First-principles data

Within DFT-r2SCAN, ordered Ga0.5Sc0.5N (C2/m) is found to have a density ρ of 5.650 g/cm³, a mean NN distance of 2.141 angstrom, a unit-cell parameter a of 16.04 angstrom, a unit-cell edge length b of 3.094 angstrom, a lattice constant c of 5.357 angstrom and a ∠(a, c) of the conventional cell of 108.9 deg. Within DFT-PBEsol, Ca2O2Br3 (C2/m) is found to have a volume of 24.6 Å³/atom.